First-principles data

r2SCAN+rVV10 gives Bi$_2$PbO$_4$ (Cmcm, no. 63) a density ρ of 9.40 g/cm3, an E$_{hull}$ (compound itself excluded from the hull) of 64 meV atom⁻¹ and a cohesion energy of 4.06 eV/atom.
r2SCAN meta-GGA predicts that Fe$_3$Ni$_6$Si$_3$O$_{16}$ (Pmm2, no. 25) has a density ρ of 5.26 g/cm3, an E$_{hull}$ (compound itself excluded from the hull) of 35 meV atom⁻¹ and a cohesion energy of 5.48 eV/atom.
DFT (PBE) gives BiSrNa (F-43m, no. 216) a density ρ of 4.47 g/cm3 and a cohesion energy of 2.43 eV/atom.
r2SCAN meta-GGA gives CrLi$_3$H$_6$ (R-3, no. 148) a density ρ of 1.50 g/cm3, an E$_{hull}$ (compound itself excluded from the hull) of -49 meV atom⁻¹ and a cohesion energy of 2.55 eV/atom.
r2SCAN meta-GGA predicts that RbInMo2O8 (P-3m1) has a density ρ of 3.83 g/cm3, an E$_{hull}$ (compound itself excluded from the hull) of 7 meV atom⁻¹ and a cohesion energy of 5.23 eV/atom.
r2SCAN+U+rVV10 gives MoFeO4Br (Cm) a density ρ of 4.12 g/cm3 and an E$_{hull}$ (compound itself excluded from the hull) of 80 meV atom⁻¹.
r2SCAN meta-GGA gives MoVHfN (P4/nmm, no. 129) a density ρ of 10.55 g/cm3, a cohesion energy of 6.37 eV/atom and a DOS at E$_F$ of 0.34 per eV per atom.
r2SCAN meta-GGA gives UCdCaF$_8$ (I-4m2, no. 119) a density ρ of 5.50 g/cm3 and a cohesion energy of 5.04 eV/atom.